Calculated properties

HSE gives MgPbMn2Te4 (R3m) (remark: not the ground state) a largest spin moment on one atom of 4.697 μB.

GGA-PBEsol gives MnPt2Co3 (C2/m) a largest spin moment on one atom of 2.897 μB.

GGA-PBEsol gives SrCuCrS3 (P21/m) (spins up-down-up-down) a largest spin moment on one atom of 2.746 μB and an energy relative to the parallel start of 14.22 meV per Cr atom.

r2SCAN+rVV10 predicts that NaCrHfTe4 (Cm) (FM) has a largest spin moment on one atom of 3.292 μB.